Calculated properties

Crystal, Symmetry, Functional, Result
PbFCl-type PbFI, -, PET-OMAD-S (machine-learned potential), shear modulus (Hill average) 8.02 GPa; Young's modulus (Hill average) 20.11 GPa; elastic constant C11 49.15 GPa; elastic constant C12 13.87 GPa; elastic constant C13 5.36 GPa; elastic constant C33 10.66 GPa
B2 AuMg, Pm-3m, PET-OMAD-S (machine-learned potential), shear modulus (Hill average) 31.74 GPa; Young's modulus (Hill average) 84.75 GPa; elastic constant C11 104.0 GPa; elastic constant C12 76.35 GPa; elastic constant C44 54.80 GPa; Poisson's ratio (Hill average) 0.335
MgZn₂SSe₂, "I4̄m2, tetragonal", PET-OMAD-S (machine-learned potential), shear modulus (Hill average) 22.38 GPa; Young's modulus (Hill average) 59.69 GPa; elastic constant C11 99.50 GPa; elastic constant C12 28.82 GPa; elastic constant C13 49.85 GPa; elastic constant C33 82.37 GPa
CaAuBi, F-43m, PET-OMAD-S (machine-learned potential), shear modulus (Hill average) 28.32 GPa; Young's modulus (Hill average) 72.41 GPa; elastic constant C11 86.18 GPa; elastic constant C12 38.58 GPa; elastic constant C44 31.81 GPa; Poisson's ratio (Hill average) 0.278